{"compound": "LaBiGa2O6", "space_group": "P4/mmm, no. 123", "method": "PBE", "density [g/cm³]": 8.104, "mean distance to the nearest neighbour [Å]": 2.114, "lattice constant a [Å]": 3.912, "lattice constant c [Å]": 7.811, "mean distance from the Bi site to its 12 nearest neighbours [Å]": 2.769}
{"compound": "ZrTaC2", "space_group": "Pmm2, no. 25", "system": "-1.5% biaxial strain in the (001) plane", "method": "SevenNet-l3i5 (machine-learned potential)", "energy relative to the unstrained cell [meV/atom]": 9.187, "mean in-plane stress, positive in tension [GPa]": -8.250}
{"compound": "Ni3Cu3Sn2", "space_group": "Pmm2, no. 25", "system": "-0.5% uniaxial strain along [001]", "method": "PBEsol", "volume [Å³ per atom]": 13.0}
{"compound": "Sr2RuSnO6", "space_group": "P4/mmm, no. 123", "method": "AM05", "remark": "doubtful: it includes the strain energy of another functional's geometry", "formation energy [eV per atom]": -1.90}
{"compound": "CdF2", "system": "sheet, +3.2% uniaxial strain along a shortest lattice vector, other dimensions held", "method": "RPBE", "energy relative to the unstrained cell [meV/atom]": 5.093, "uniaxial stress, positive in tension [N/m]": 1.314}
{"compound": "rhombohedral germanium selenide", "space_group": "R3m, no. 160", "method": "RPBE", "remark": "doubtful: it relaxed to a cell whose proportions differ from the given one's by over 8%", "lowest optical phonon at the zone centre (negative if imaginary) [cm⁻¹]": 116.7}
{"compound": "rubidium graphite (RbC8)", "space_group": "P6/mmm, no. 191", "system": "+2% biaxial strain in the (0001) plane", "method": "PET-MAD-S 1.6 (machine-learned potential)", "energy relative to the unstrained cell [meV/atom]": 17.25, "mean in-plane stress, positive in tension [GPa]": 9.921}
{"compound": "ZrVC2", "space_group": "R-3m, no. 166", "method": "PBE", "formation energy [eV per atom]": -0.61}